Computed values

Formula & System & Theory & Remark & ETS − EIS, with the adsorbed reactant as initial state [eV] \\
\hline
the reaction Mo(NO)* → Mo* + NO* on Mo(111) & - & rev-vdW-DF2 & this method missed its lab check; only an estimate, as no saddle converged & 0.27 \\
the reaction Ru(acac)(CO)2* → Ru(CO)2* + acac* on Ru(10-11) & acac: acetylacetonate & RPBE//rev-vdW-DF2 & - & 1.27 \\